{"formula": "gaseous GaCp3⁺", "case": "doublet, rearranged, cation of: tris(cyclopentadienyl)gallium", "xc": "ωB97X-D3(BJ)", "Ga-C distance (min.) [Å]": 1.973}